Calculated properties

Q: What does SevenNet-l3i5 (machine-learned potential) give for rhombohedral CrFeCo6Si8 [R3, rhombohedral]?
A: The shear modulus (Hill average) is 75.05 GPa, the Young's modulus (Hill average) is 199.2 GPa, the elastic constant C11 is 292.6 GPa, the elastic constant C12 is 138.9 GPa, the elastic constant C13 is 135.8 GPa and the elastic constant C33 is 320.3 GPa.

Task: estimate the GFN1-xTB (tight binding) result for rhombohedral SnCSi6 [R3m, rhombohedral].
Answer: shear modulus (Hill average) 31.32 GPa, Young's modulus (Hill average) 84.87 GPa, elastic constant C11 142.8 GPa, elastic constant C12 67.62 GPa, elastic constant C13 74.91 GPa and elastic constant C33 160.2 GPa